Computed values

According to r²SCAN+rVV10, the removal of one surface atom as SiF2(g) on Si(100)-(2×1) with one OH and one H on each dimer, all OH on the same side of the dimer row, after replacing 3.4 OH per nm² by F (periodic surface cell, 1.18 nm² in area) (remark: not checked against measurements; an upper bound) has a lowest removal energy found among the sites, with any ligands supplied by the surface of 5.36 eV.
At the rev-vdW-DF2//r²SCAN+rVV10 level, the removal of one surface atom as SiF2(g) on Si0.5Ge0.5(100)-(2×1), with one H on each dimer atom, after adsorbing 1.6 HF per nm² (1.23 nm² cell) (remark: not checked against measurements; a rebuilt layer, which a real surface needn't reach; an upper bound; one random arrangement of the alloy) shows a lowest removal energy found among the sites, with any ligands supplied by the surface of 2.62 eV.